Computed values

r2SCAN run on YCu4Si2 in P42/mnm, (201) surface finished: specific surface energy = 1.57 J/m²
AMSET without the carriers' screening of phonons (r2SCAN's bands fitted to HSE06's, with spin-orbit coupling) run on columbite-type CaNb2O6 finished: relative contribution of polar optical phonons to electron scattering in the pure crystal at 900 K = 96 %, ratio of the maximum n-type power factor along the best axis to the worst-axis power factor at the same carrier concentration (AMSET, 900 K) = 21.5, AMSET power factor at 900 K and optimal electron doping along the most favourable axis = 2.5 μW/(cm K²), electrical conductivity at an electron concentration of 10¹⁹ cm⁻³ and 900 K (AMSET) = 0.00 S/cm, μn from AMSET at 900 K and 10¹⁹ electrons/cm³ = 0.0 cm2/V·s